DFT results

formula	symmetry	theory	result
Ca3Pd2Ge7	Cmmm	r2SCAN	absorption of a small sphere in water (400 to 700 nm) 20 μm²/μm³; absorption of a small sphere in water (700 to 1350 nm) 4.1 μm²/μm³
Sr2Ga3	Fdd2	r2SCAN	mean Bader charge (Sr) 1.29 e; mean Bader charge (Ga) -0.86 e
Cs2LuF5	C2/m	r2SCAN	electron mass (at 10° from the normal to the ab plane) 0.46 m_e; electron mass (along b) 0.47 m_e; electron mass (at 10° from a) 0.50 m_e
LaGa4	Imma	r2SCAN	interband ε2 (3 eV) 13; interband ε2 (5 eV) 7.6
ZrCuGaAl	Pmmm	r2SCAN	interband ε2 (0.5 eV) 23; interband ε2 (0.75 eV) 22; interband ε2 (1 eV) 22; interband ε2 (1.25 eV) 19; interband ε2 (1.5 eV) 16; interband ε2 (2 eV) 15
SnVF2	C2/m	r²SCAN+U+rVV10	states at the Fermi level per eV per atom of its element (Sn 5s) 0.072; states at the Fermi level per eV per atom of its element (Sn 5p) 0.55; states at the Fermi level per eV per atom of its element (V 3d) 0.011; states at the Fermi level per eV per atom of its element (F 2p) 0.003
TiTaCo2Ir2Zn2	P-4m2	r2SCAN	shear modulus 76.1 GPa; Young's modulus 204 GPa; Poisson ratio 0.34; density 13 g/cm³; hydrostatic bulk modulus 213 GPa; universal anisotropy index 2.0
GdCuO3	Pnma	r²SCAN shifted to the HSE06 gap	theoretical onset above band gap 0.17 eV; onset of direct absorption at 10 per μm 1.91 eV; direct absorption at 589 nm 21 per μm; efficiency of an ideal solar cell 0.5 μm thick by direct absorption 26.7 %